Calculations on PbAl2SnO6 (P4/mmm) with MACE-MPA-0 (machine-learned potential) yield a C44 of 47.89 GPa, an isotropic Poisson ratio (VRH) of 0.362, an isotropic aggregate VP of 5.724 km s⁻¹, an aggregate shear-wave velocity VS of 2.665 km s⁻¹ and a Debye characteristic temperature from elastic data of 401.5 K.
With PBE+D3(BJ), we obtain for rhombohedral ordered Hg0.5Zn0.5Te (R3m) (remark: doubtful) a C44 of 14.47 GPa, an isotropic Poisson ratio (VRH) of 0.340, an isotropic aggregate VP of 3.111 km s⁻¹, an aggregate shear-wave velocity VS of 1.532 km s⁻¹ and a Debye characteristic temperature from elastic data of 161.4 K.
With MACE-MPA-0 (machine-learned potential), we obtain for tetragonal Ba4PbSn5O15 (P4/mmm) a C44 of 80.33 GPa, an isotropic Poisson ratio (VRH) of 0.248, an isotropic aggregate VP of 5.789 km s⁻¹, an aggregate shear-wave velocity VS of 3.353 km s⁻¹ and a Debye characteristic temperature from elastic data of 454.1 K.
Calculations on rhombohedral HfTi6C7 (R-3m) with GFN1-xTB (tight binding) yield a C44 of 138.7 GPa, an isotropic Poisson ratio (VRH) of 0.266, an isotropic aggregate VP of 8.193 km s⁻¹, an aggregate shear-wave velocity VS of 4.626 km s⁻¹ and a Debye characteristic temperature from elastic data of 709.1 K.
With PET-OMat-S (machine-learned potential), we obtain for trigonal TaCrN2 (P3m1) a C44 of 31.72 GPa, an isotropic Poisson ratio (VRH) of 0.398, an isotropic aggregate VP of 5.338 km s⁻¹, an aggregate shear-wave velocity VS of 2.196 km s⁻¹ and a Debye characteristic temperature from elastic data of 323.5 K.
Calculations on Ge7C (P3m1) with PET-OMAD-S (machine-learned potential) yield a C44 of 40.22 GPa.
Calculations on B2 LuAu (Pm-3m) with DFT-r2SCAN yield a C44 of 49.98 GPa, an isotropic Poisson ratio (VRH) of 0.311, an isotropic aggregate VP of 3.425 km s⁻¹, an aggregate shear-wave velocity VS of 1.794 km s⁻¹ and a Debye characteristic temperature from elastic data of 214.6 K.
With PET-MAD-S 1.6 (machine-learned potential), we obtain for trigonal MoSiC2 (P3m1) (ordered P3m1 structure with 38% unlike-atom pairs) a C44 of 60.29 GPa, a highest Γ-point phonon frequency of the simulation cell of 811.6 cm^-1 and a ΔE relative to the P3m1 ordered structure (25% unlike pairs) of 68.78 meV/atom.